Simulation summary

* Ruddlesden-Popper Ca2HfO4, (001) film at -2% biaxial strain, space group Pbca, the ideal Ruddlesden-Popper cell's axes a ≤ b, single domain at 0 K and fixed strain: DFT (LDA) (remark: not checked against measurements) out-of-plane ε$_r$ between E = −1 and +1 MV/cm 15.3, induced polarization along the film normal at E = 1 MV/cm 1.27 μC/cm2, stored energy density at an out-of-plane field of 1 MV/cm 0.63 J/cm³
* anatase-phase TiO$_2$ with 1 Ga substituted for Ti and 1 Li inserted interstitially in a cell of 8 formula units, most stable ordering identified (P222), optimized at zero stress, undistorted anatase axes labeled so that a ≤ b, single-domain state at 0 K and fixed strain: DFT-PBEsol (remark: the same calculation in r2SCAN+rVV10 missed its lab check) dielectric constant along b between fields of ±1 MV/cm 78.0, field-induced polarization along b at 1 MV/cm 6.82 μC/cm2, ESD at 1 MV/cm along b 3.18 J/cm³
* perovskite SrTiO$_3$:Ba (1 Ba_Sr per 4 f.u.), (001) film at +1% biaxial strain, space group Pmm2, pseudocubic axes a ≤ b, single domain at 0 K and fixed strain: DFT-PBEsol (remark: the same calculation in r2SCAN+rVV10 missed its lab check; for one orientation of the dopants; the cell is polar, so this may be a frozen ferroelectric's response; its symmetry isn't settled; omits the quantum motion that keeps real SrTiO3 non-polar) out-of-plane ε$_r$ between E = −1 and +1 MV/cm 161, induced polarization along the film normal at E = 1 MV/cm 14.19 μC/cm2, stored energy density at an out-of-plane field of 1 MV/cm 5.98 J/cm³
* anatase TiO2 with 1 Zn for Ti and 2 Ta for Ti in 8 formula units, lowest arrangement found, stress-free, space group Cm, the ideal anatase cell's axes a ≤ b, single domain at 0 K and fixed strain: DFT (LDA) (remark: the same calculation in r2SCAN+rVV10 missed its lab check) ε$_r$ along a between E = −1 and +1 MV/cm 54.9, dielectric polarisation induced along a by a 1 MV cm⁻¹ field 4.77 μC/cm2, energy storage density at 1 MV/cm along the a axis 2.32 J/cm³
* anatase-type TiO$_2$ with Ti-site co-doping by 2 Ga and 1 W per 16 formula units, most stable configuration found, cell and ions fully relaxed, P$\bar{4}$m2 symmetry, ideal anatase axes (a ≤ b), single-domain response at fixed strain, T = 0 K: r2SCAN+rVV10 with PBEsol's Born charges and ε∞ (remark: this method missed its lab check) dielectric constant along b between fields of ±1 MV/cm 47.0, field-induced polarization along b at 1 MV/cm 4.07 μC/cm2, ESD at 1 MV/cm along b 2.02 J/cm³
* (111) superlattice composed of the perovskites SrTiO$_3$ and CaTiO$_3$, single P$\bar{1}$ domain at 0 K, 2 then 2 cation planes repeated, cell clamped at its stress-free dimensions, pseudocubic axes c ≥ b ≥ a: DFT (LDA) (remark: the same calculation in r2SCAN+rVV10 missed its lab check; functionals disagree on whether it's polar; omits the quantum motion that keeps real SrTiO3 non-polar) ε$_r$ (E ⊥ layers, between ±1 MV/cm) 207, out-of-plane polarisation induced by a field of 1 MV/cm 18.20 μC/cm2, stored energy density ∫E dP from 0 to 1 MV/cm normal to the layers 7.45 J/cm³
* r-TiO$_2$ (rutile phase), (100) film strained 25% of the way to the lattice of RhO2, space group Pnn2, the ideal rutile cell's axes, single domain at 0 K and fixed strain: DFT-PBEsol (remark: the same calculation in r2SCAN+rVV10 missed its lab check; functionals disagree on whether it's polar; the cell is polar, so this may be a frozen ferroelectric's response; undoped rutile TiO2 comes out much too soft) out-of-plane ε$_r$ between E = −1 and +1 MV/cm 309, induced polarization along the film normal at E = 1 MV/cm 27.24 μC/cm2, stored energy density at an out-of-plane field of 1 MV/cm 10.42 J/cm³
* anatase-type TiO$_2$ containing 1 oxygen vacancy and 2 Ti-site Lu for every 12 formula units, most stable ordering identified (P1), optimized at zero stress, undistorted anatase axes labeled so that a ≤ b, single-domain state at 0 K and fixed strain: DFT-PBEsol (remark: the same calculation in r2SCAN+rVV10 missed its lab check) ε$_r$ along a between E = −1 and +1 MV/cm 52.4, field-induced polarization along a at 1 MV/cm (stiffer sense) 4.01 μC/cm2, energy storage density at 1 MV/cm along the a axis, in the stiffer sense 1.91 J/cm³, polarization change ΔP along a under 1 MV/cm applied in the dielectrically softer sense 5.09 μC/cm2, W$_{st}$ (1 MV/cm, E ∥ a, softer sense) 2.54 J/cm³
* rutile cell of 8 TiO$_2$ formula units with substitution of 1 Ca for Ti and 2 F for O, stress-free P1 phase, most stable arrangement tested, ideal rutile frame with a ≤ b, single-domain state at fixed strain and 0 K: DFT (LDA) (remark: the same calculation in r2SCAN+rVV10 missed its lab check; the cell is polar, so this may be a frozen ferroelectric's response; undoped rutile TiO2 comes out much too soft) large-signal ε$_r$ (E ∥ c, ±1 MV/cm) 63.8, P(1 MV/cm) − P(0) along c in the stiffer sense 5.42 μC/cm2, dielectric energy density at 1 MV/cm along the stiffer of the ±c directions 2.68 J/cm³, field-induced polarisation along c at 1 MV/cm, softer sense 5.71 μC/cm2, energy stored per unit volume at 1 MV/cm with the field along c in the more easily polarised sense 2.86 J/cm³
* perovskite (SrTiO$_3$)_8 cell with 1 O missing and Al occupying 2 of the Ti positions, lowest arrangement found, stress-free, space group Amm2, pseudocubic axes a ≤ b ≤ c, single domain at 0 K and fixed strain: r2SCAN+rVV10 with PBEsol's Born charges and ε∞ (remark: this method missed its lab check; its symmetry isn't settled; omits the quantum motion that keeps real SrTiO3 non-polar) large-signal ε$_r$ (E ∥ c, ±1 MV/cm) 153, induced polarization along c at 1 MV/cm 13.48 μC/cm2, stored energy density U under an electric field of 1 MV/cm along c 4.75 J/cm³
* Sr-deficient perovskite SrTiO$_3$ with 1 Sr-site vacancy and 2 Sr-site Y per 8 f.u., lowest arrangement found, stress-free, space group Pmm2, pseudocubic axes a ≤ b ≤ c, single domain at 0 K and fixed strain: DFT (LDA) (remark: the same calculation in r2SCAN+rVV10 missed its lab check; the cell is polar, so this may be a frozen ferroelectric's response; omits the quantum motion that keeps real SrTiO3 non-polar) dielectric constant along b between fields of ±1 MV/cm 74.4, field-induced polarization along b at 1 MV/cm 6.50 μC/cm2, ESD at 1 MV/cm along b 3.18 J/cm³
* perovskite compound BaSnO$_3$, (001) film, -3% epitaxial strain, I4/mcm phase, pseudocubic a ≤ b, monodomain, at constant strain and T = 0 K: DFT (LDA) (remark: not checked against measurements) out-of-plane ε$_r$ between E = −1 and +1 MV/cm 22.0, induced polarization along the film normal at E = 1 MV/cm 1.86 μC/cm2, stored energy density at an out-of-plane field of 1 MV/cm 0.94 J/cm³
* anatase TiO$_2$:Hf (1 Hf_Ti per 8 f.u.), (001) epilayer, biaxial strain 0%, SG P$\bar{4}$2m, parent anatase axes, a ≤ b, single domain, T = 0 K, const. strain: DFT (LDA) (remark: the same calculation in r2SCAN+rVV10 missed its lab check) out-of-plane ε$_r$ between E = −1 and +1 MV/cm 24.6, induced polarization along the film normal at E = 1 MV/cm 2.09 μC/cm2, stored energy density at an out-of-plane field of 1 MV/cm 1.04 J/cm³
* rutile cell of 8 TiO$_2$ formula units with substitution of 1 Al for Ti and 1 F for O, single-domain epitaxial (001) film at 0 K, biaxial strain of +2%, fixed cell, most stable of the arrangements tested, Cm phase, ideal rutile frame with a ≤ b: DFT (LDA) (remark: the same calculation in r2SCAN+rVV10 missed its lab check; the cell is polar, so this may be a frozen ferroelectric's response; undoped rutile TiO2 comes out much too soft) out-of-plane ε$_r$ between E = −1 and +1 MV/cm 134, induced OOP polarization at 1 MV/cm (dielectrically stiffer sense) 11.28 μC/cm2, electrostatic energy density stored at 1 MV/cm in the dielectrically stiffer direction along the film normal 5.20 J/cm³
* RP-phase Sr$_2$HfO$_4$, single-domain (001) film, 0% epitaxial strain, P42/ncm phase, parent Ruddlesden-Popper axes a ≤ b, T = 0 K, fixed strain: r2SCAN+rVV10 with PBEsol's Born charges and ε∞ (remark: not checked against measurements) out-of-plane ε$_r$ between E = −1 and +1 MV/cm 14.2, induced polarization along the film normal at E = 1 MV/cm 1.17 μC/cm2, stored energy density at an out-of-plane field of 1 MV/cm 0.59 J/cm³
* perovskite SrTiO$_3$:Si (1 Si_Ti per 8 f.u.), zero-stress R$\bar{3}$ structure, a$_{pc}$ ≤ b$_{pc}$ ≤ c$_{pc}$, single domain, fixed strain, T = 0 K: r2SCAN+rVV10 with PBEsol's Born charges and ε∞ (remark: this method missed its lab check; omits the quantum motion that keeps real SrTiO3 non-polar) large-signal ε$_r$ (E ∥ c, ±1 MV/cm) 174, induced polarization along c at 1 MV/cm 15.31 μC/cm2, stored energy density U under an electric field of 1 MV/cm along c 5.87 J/cm³
* rutile TiO2, (001) film at -0.5% biaxial strain, space group P42/mnm, the ideal rutile cell's axes a ≤ b, single domain at 0 K and fixed strain: DFT (LDA) (remark: the same calculation in r2SCAN+rVV10 missed its lab check; undoped rutile TiO2 comes out much too soft) out-of-plane ε$_r$ between E = −1 and +1 MV/cm 248, induced polarization along the film normal at E = 1 MV/cm 21.87 μC/cm2, stored energy density at an out-of-plane field of 1 MV/cm 10.06 J/cm³
* rutile-phase TiO$_2$ containing 2 Pb in place of Ti and 2 vacant O sites per 8 formula units, Cm symmetry, lowest in energy of the configurations tested, zero-stress cell, axes as in ideal rutile (a ≤ b), single domain at constant strain and 0 K: DFT (LDA) (remark: the same calculation in r2SCAN+rVV10 missed its lab check; the rutile cell is probably only metastable; the rutile cell is partly reconstructed; the cell is polar, so this may be a frozen ferroelectric's response; undoped rutile TiO2 comes out much too soft) dielectric constant along b between fields of ±1 MV/cm 60.6, ΔP$_b$ at 1 MV/cm (stiffer polarity) 5.23 μC/cm2, volumetric capacitive energy density at 1 MV cm⁻¹ along b, for the field sign giving the smaller induced polarization 2.60 J/cm³, field-induced polarization at 1 MV/cm along b in the softer sense 5.32 μC/cm2, stored energy density at 1 MV/cm along the b axis for the softer field polarity 2.67 J/cm³
* rutile TiO$_2$ with 1 Ti replaced by Sc and 1 by Ta in a supercell of 16 formula units, lowest arrangement found, stress-free, space group Fmm2, the ideal rutile cell's axes a ≤ b, single domain at 0 K and fixed strain: DFT-PBEsol (remark: the same calculation in r2SCAN+rVV10 missed its lab check; functionals disagree on how polar it is; the cell is polar, so this may be a frozen ferroelectric's response; undoped rutile TiO2 comes out much too soft) dielectric constant along b between fields of ±1 MV/cm 266, field-induced polarization along b at 1 MV/cm 23.51 μC/cm2, ESD at 1 MV/cm along b 7.05 J/cm³
* rock-salt MgO, (001) film at -2% biaxial strain, space group I4/mmm, pseudocubic axes a ≤ b, single domain at 0 K and fixed strain: r2SCAN+rVV10 with PBEsol's Born charges and ε∞ (remark: not checked against measurements; r2SCAN+rVV10 misses the rise in permittivity seen in real (Be,Mg)O films) out-of-plane ε$_r$ between E = −1 and +1 MV/cm 11.7, induced polarization along the film normal at E = 1 MV/cm 0.94 μC/cm2, stored energy density at an out-of-plane field of 1 MV/cm 0.47 J/cm³
* anatase-type TiO$_2$ with Ti-site co-doping by 1 Y and 1 Ta per 16 formula units, most stable ordering identified (P1), optimized at zero stress, undistorted anatase axes labeled so that a ≤ b, single-domain state at 0 K and fixed strain: r2SCAN+rVV10 with PBEsol's Born charges and ε∞ (remark: this method missed its lab check; seems to include a switch that may be irreversible; the cell is polar, so this may be a frozen ferroelectric's response) dielectric constant along b between fields of ±1 MV/cm 79.8, ΔP$_b$ at 1 MV/cm (stiffer polarity) 4.86 μC/cm2, volumetric capacitive energy density at 1 MV cm⁻¹ along b, for the field sign giving the smaller induced polarization 2.39 J/cm³, field-induced polarization at 1 MV/cm along b in the softer sense 9.09 μC/cm2, stored energy density at 1 MV/cm along the b axis for the softer field polarity 2.79 J/cm³
* r-TiO$_2$ (rutile phase), monodomain C2/m phase in a (111) film, in-plane lattice taken 25% of the way from unstrained to that of IrO$_2$, ideal rutile axes a ≤ b, fixed cell at 0 K: r2SCAN+rVV10 with PBEsol's Born charges and ε∞ (remark: this method missed its lab check; its symmetry isn't settled; undoped rutile TiO2 comes out much too soft) out-of-plane ε$_r$ between E = −1 and +1 MV/cm 266, induced polarization along the film normal at E = 1 MV/cm 23.49 μC/cm2, stored energy density at an out-of-plane field of 1 MV/cm 9.89 J/cm³
* anatase-type TiO$_2$ containing 1 oxygen vacancy and 2 Ti-site In for every 8 formula units, most stable ordering identified (P1), optimized at zero stress, undistorted anatase axes labeled so that a ≤ b, single-domain state at 0 K and fixed strain: DFT (LDA) (remark: the same calculation in r2SCAN+rVV10 missed its lab check; the anatase cell is probably only metastable; the anatase cell is partly reconstructed) dielectric constant along b between fields of ±1 MV/cm 21.8, ΔP$_b$ at 1 MV/cm (stiffer polarity) 1.84 μC/cm2, volumetric capacitive energy density at 1 MV cm⁻¹ along b, for the field sign giving the smaller induced polarization 0.92 J/cm³, field-induced polarization at 1 MV/cm along b in the softer sense 1.85 μC/cm2, stored energy density at 1 MV/cm along the b axis for the softer field polarity 0.92 J/cm³
* rutile TiO$_2$/GeO$_2$ (100) superlattice, 1 and 1 cation planes in turn, stress-free, space group Cmmm, the ideal rutile cell's axes, single domain at 0 K and fixed strain: r2SCAN+rVV10 with PBEsol's Born charges and ε∞ (remark: this method missed its lab check; undoped rutile TiO2 comes out much too soft) ε$_r$ (E ⊥ layers, between ±1 MV/cm) 28.4, out-of-plane polarisation induced by a field of 1 MV/cm 2.43 μC/cm2, stored energy density ∫E dP from 0 to 1 MV/cm normal to the layers 1.21 J/cm³
* Zr-substituted rutile TiO$_2$ (6 Zr_Ti per 8-f.u. cell), one stress-free SQS cell, Cm symmetry, axes of ideal rutile with a ≤ b, monodomain, T = 0 K, fixed strain: DFT-PBEsol (remark: the same calculation in r2SCAN+rVV10 missed its lab check; the cell is polar, so this may be a frozen ferroelectric's response; undoped rutile TiO2 comes out much too soft) dielectric constant along b between fields of ±1 MV/cm 50.7, ΔP$_b$ at 1 MV/cm (stiffer polarity) 4.36 μC/cm2, volumetric capacitive energy density at 1 MV cm⁻¹ along b, for the field sign giving the smaller induced polarization 2.15 J/cm³, field-induced polarization at 1 MV/cm along b in the softer sense 4.45 μC/cm2, stored energy density at 1 MV/cm along the b axis for the softer field polarity 2.22 J/cm³
* anatase-type TiO$_2$ with Ti-site co-doping by 2 Sc and 1 Mo per 16 formula units, most stable configuration found, cell and ions fully relaxed, P$\bar{4}$m2 symmetry, ideal anatase axes (a ≤ b), single-domain response at fixed strain, T = 0 K: DFT-PBEsol (remark: the same calculation in r2SCAN+rVV10 missed its lab check; the soft mode is very sensitive to the pseudopotentials) dielectric constant along b between fields of ±1 MV/cm 73.3, field-induced polarization along b at 1 MV/cm 6.40 μC/cm2, ESD at 1 MV/cm along b 2.67 J/cm³
* perovskite (SrTiO$_3$)_8 cell with 1 O missing and Y occupying 2 of the Ti positions, stress-free P1 cell, most stable ordering found, pseudocubic frame with a ≤ b ≤ c, single-domain state at 0 K, strain held fixed: DFT (LDA) (remark: the same calculation in r2SCAN+rVV10 missed its lab check; the cell is polar, so this may be a frozen ferroelectric's response; omits the quantum motion that keeps real SrTiO3 non-polar) ε$_r$ along a between E = −1 and +1 MV/cm 50.6, field-induced polarization along a at 1 MV/cm (stiffer sense) 3.28 μC/cm2, energy storage density at 1 MV/cm along the a axis, in the stiffer sense 1.59 J/cm³, polarization change ΔP along a under 1 MV/cm applied in the dielectrically softer sense 5.51 μC/cm2, W$_{st}$ (1 MV/cm, E ∥ a, softer sense) 3.30 J/cm³
* RP-phase Sr$_3$Ti$_2$O$_7$, (001) film clamped to the lattice of LaNiO3, space group Ccce, the ideal Ruddlesden-Popper cell's axes a ≤ b, single domain at 0 K and fixed strain: DFT-PBEsol (remark: the same calculation in r2SCAN+rVV10 missed its lab check) out-of-plane ε$_r$ between E = −1 and +1 MV/cm 37.3, induced polarization along the film normal at E = 1 MV/cm 3.21 μC/cm2, stored energy density at an out-of-plane field of 1 MV/cm 1.62 J/cm³
* rutile TiO$_2$/SiO$_2$ (110) superlattice, 2 and 2 cation planes in turn, stress-free, space group Pma2, the ideal rutile cell's axes a ≤ b, single domain at 0 K and fixed strain: DFT (LDA) (remark: the same calculation in r2SCAN+rVV10 missed its lab check; functionals disagree on whether it's polar; the cell is polar, so this may be a frozen ferroelectric's response; its symmetry isn't settled; undoped rutile TiO2 comes out much too soft) ε$_r$ (E ⊥ layers, between ±1 MV/cm) 23.1, out-of-plane polarisation induced by a field of 1 MV/cm 1.95 μC/cm2, stored energy density ∫E dP from 0 to 1 MV/cm normal to the layers 0.94 J/cm³
* rutile TiO$_2$ with 1 Mg_Ti and 1 V_O per 8-f.u. cell, Cm symmetry, lowest in energy of the configurations tested, zero-stress cell, axes as in ideal rutile (a ≤ b), single domain at constant strain and 0 K: r2SCAN+rVV10 with PBEsol's Born charges and ε∞ (remark: this method missed its lab check; undoped rutile TiO2 comes out much too soft) large-signal ε$_r$ (E ∥ c, ±1 MV/cm) 93.3, P(1 MV/cm) − P(0) along c in the stiffer sense 7.92 μC/cm2, dielectric energy density at 1 MV/cm along the stiffer of the ±c directions 3.80 J/cm³, field-induced polarisation along c at 1 MV/cm, softer sense 8.43 μC/cm2, energy stored per unit volume at 1 MV/cm with the field along c in the more easily polarised sense 4.12 J/cm³
* perovskite CaTiO3 with 6 Zr for Ti in 8 formula units, one quasi-random cell, stress-free, space group P21, pseudocubic axes a ≤ b ≤ c, single domain at 0 K and fixed strain: DFT (LDA) (remark: not checked against measurements; the cell is polar, so this may be a frozen ferroelectric's response; r2SCAN+rVV10 overestimates undoped CaTiO3's permittivity) large-signal ε$_r$ (E ∥ c, ±1 MV/cm) 44.2, P(1 MV/cm) − P(0) along c in the stiffer sense 3.82 μC/cm2, dielectric energy density at 1 MV/cm along the stiffer of the ±c directions 1.92 J/cm³, field-induced polarisation along c at 1 MV/cm, softer sense 3.83 μC/cm2, energy stored per unit volume at 1 MV/cm with the field along c in the more easily polarised sense 1.91 J/cm³
* rutile TiO$_2$/SnO$_2$ (001) superlattice, 1 and 3 cation planes in turn, stress-free, space group Cmmm, the ideal rutile cell's axes a ≤ b, single domain at 0 K and fixed strain: DFT-PBEsol (remark: the same calculation in r2SCAN+rVV10 missed its lab check; undoped rutile TiO2 comes out much too soft) ε$_r$ (E ⊥ layers, between ±1 MV/cm) 19.9, out-of-plane polarisation induced by a field of 1 MV/cm 1.67 μC/cm2, stored energy density ∫E dP from 0 to 1 MV/cm normal to the layers 0.84 J/cm³